When orthorhombic Ni₃Sr₂Si₂ (Pmma, no. 51) is calculated with r²SCAN, the C11 is 95.7 GPa, the C12 is 59.6 GPa, the C13 is 64.3 GPa, the C22 is 165 GPa, the C23 is 38.3 GPa and the C33 is 110 GPa.

When monoclinic Rh₃Ba₄O₁₀ (P2₁/c, no. 14) is calculated with r²SCAN, the C46 is 3.7 GPa.

We ran r2SCAN+rVV10 on triclinic C₂₈H₁₈Eu₂N₄O₁₆S₂ (P1̄, no. 2) and found that its C45 is -2.7 GPa, its C46 is 1.8 GPa and its C56 is -0.6 GPa.

When Sc2Mg2InGa (P-6m2) is calculated with r²SCAN, the C11 is 128 GPa, the C12 is 41.5 GPa, the C13 is 35.3 GPa, the C33 is 111 GPa and the C44 is 50.8 GPa.